DFT-LDA predicts that monoclinic Fe3CoNi8 (space group P2/m) has a unit cell dimension a of 4.880 Å, a lattice constant b of 3.433 Å, a length of lattice vector c of 7.693 Å, a crystal density of 9.423 g cm⁻³, an average nearest-neighbour interatomic distance of 2.424 Å and a conventional unit cell angle β of 107.9 deg.